Computed values

Si_3≡Si• centre near the interface of SiO2 on Si0.75Ge0.25(001) strained to Si, located in Si0.75Ge0.25, interface 2 at a distance of 0.8 Å by DFT-HSE06 (remark: one site in one model; one charge is only metastable; this method failed its lab check on Si and SiC) → transition level above valence band of Si0.75Ge0.25 (+1/0) -0.31 eV, transition level below conduction band of Si0.75Ge0.25 (+1/0) 1.22 eV, transition level above valence band of amorphous SiO2 (+1/0) 4.08 eV, transition level below conduction band of amorphous SiO2 (+1/0) 3.39 eV